Computed values

When MgO(111) pre-hydroxylated to 13.1 bridging OH per nm², with 2.2 HF per nm² subsequently adsorbed (A = 0.92 nm² per surface cell) is calculated with r2SCAN+rVV10 (remark: a rebuilt layer, which a real surface needn't reach), the valence band maximum of the slab's upper half relative to vacuum is -5.10 eV and the conduction band minimum of the slab's upper half relative to vacuum is -0.96 eV.
We ran rev-vdW-DF2 on the elementary step cyclo[C(CH(CH2)2)CHCC(CH3)(O)CHCH]* + O* -> cyclo[C(CH(CH2)2)CCHC(CH3)(O)CCH]* + OH* on the Ru(10-15) surface and found that its C-H bond length in the transition state (breaking bond) is 1.48 Å, its forming H-O bond distance at the TS is 1.22 Å, its magnitude of the imaginary vibrational wavenumber at the saddle point, slab kept rigid is 1522 cm⁻¹, its net Bader charge of the adsorbate at the transition state is -2.21 e and its zero-point vibrational energy correction to the forward reaction barrier is -0.14 eV.
We ran HSE06-D3(BJ)//r2SCAN+rVV10 on the reaction Mg (adatom) + Al (top layer) → Mg (top layer) + Al (adatom) (incorporation of an adatom) on bare AlN(10-10) (lateral cell area of 1.23 nm²) (remark: not checked against measurements) and found that its incorporation energy E_inc, negative for favourable incorporation is 0.15 eV.
We ran ωB97M-V//ωB97X-D3(BJ) on the gas-phase ion-pair formation e⁻ + NSi2H6 → SiH3N⁺ (rearranged) + SiH3⁻ + e⁻ (parent molecule: disilylaminyl radical) (remark: not checked against measurements) and found that its thermodynamic energy threshold E_thr at 0 K is 9.59 eV.
When an In atom (bonded to 6 O; 2.64 Å from the defect) at interstitial H (charge -1; as a hydroxyl; nearest metals In at 2.6 Å, In at 2.6 Å, In at 3.2 Å, Ga at 3.2 Å and In at 3.3 Å) in amorphous In-Ga oxide (In:Ga = 3:1) is calculated with r2SCAN meta-GGA (remark: such values missed their lab check, which had only other elements; a learned potential made the glass; it may ionize in a larger cell; metals trap two of the electrons, and in HSE06 such forms are almost never as stable as charge +1), the ¹¹⁵In quadrupolar coupling constant C_Q is 135 MHz and the electric field gradient asymmetry parameter is 0.42.
We ran HSE06 hybrid DFT on Al adatom on a freestanding GaSe monolayer (remark: not checked against measurements) and found that its E_f(q = 0), μ_Al = μ(fcc Al) is 2.77 eV.
When the vacancy-mediated Al self-diffusion jump in Zr4Al3 (P6/mmm) (jump distance 2.72 Å, fractional displacement (0.5, 0.5, 0)) is calculated with PBEsol + a wind-force scattering model (remark: the same calculation in r2SCAN missed its lab check; its sign is often wrong in transition metals), the wind effective charge–resistivity product K for current along the hop direction (negative if the atom is pushed with the electrons) is 24 uOhm cm.
When the unimolecular decomposition of gaseous La(OH)⁺ to OH⁺ and atomic lanthanum is calculated with ωB97M-V//ωB97X-D3(BJ) (remark: not checked against measurements; an atom's spin-orbit lowering may be too small), the E_diss at 0 K is 13.03 eV.